According to TASK, interstitial O at the interface between SiO2 and Si0.5Ge0.5(001) strained to the Si lattice (0.8 Å into the Si0.5Ge0.5 from interface 2, bonded to 2 Si at charge 0, bonded to 2 Si at charge -2) (remark: one site in one model; one charge is only metastable; the defect moves or rebonds away from this site; not converged with the cell's size; its depth differs with its charge; the same calculation in HSE06 missed its lab check) has a 0/-1 trap level above the Si0.5Ge0.5 valence band edge of 3.01 eV and a 0/-2 trap level above the Si0.5Ge0.5 valence band edge of 1.81 eV.